Si: silicon with 1 Ga added and 3 Si removed, structure aab6ab; PBEsol; energy referenced to the starting point 0.22 eV